DFT results

compound; space group; system; theory; result
Rh2NiAl; #225; (110) facet, film thickness 6.2 Å; DFT-r2SCAN; electron work function 4.8 eV
NbWSi2C4; #156; (11-20) facet, film thickness 7.8 Å; vdW-DF2; electronic DOS in a window of about ±0.2 eV centered on the Fermi energy 0.243 states/eV per atom